| Crystal | Space group | System | Functional | Result |
|---|---|---|---|---|
| LiInO$_2$ | P6$_3$/mmc | - | DFT (r2SCAN) | theoretical lowest direct band-gap energy E$_{dir}$ 2.442 eV |
| tetragonal BaNi$_2$As$_2$ | - | +0.75% isotropic strain within the (001) plane | MACE-MPA-0 (machine-learned potential) | energy relative to the unstrained structure 0.552 meV/atom; mean in-plane stress (negative in compression) 0.592 GPa |